DFT results

r2SCAN gives S in place of C at the interface of TiC(111) on 4H-SiC(0001) (3.05×10¹⁴ per cm²) (remark: a lone dopant may differ; an idealized interface; this method failed its lab check on Si and Ge) an energy relative to the main interface site (in place of C, in the interior of 4H-SiC) of 3.27 eV, an energy relative to the main interface site (in place of C, in the sixth atomic layer of 4H-SiC) of 3.35 eV, an energy relative to the main interface site (in place of C, in the fourth atomic layer of 4H-SiC) of 3.33 eV, an energy relative to the main interface site (in place of C, in the second atomic layer of 4H-SiC) of 2.21 eV, an energy relative to the main interface site (in place of C, in the second atomic layer of TiC) of 0.00 eV and an energy relative to the main interface site (in place of C, in the interior of TiC) of -0.18 eV.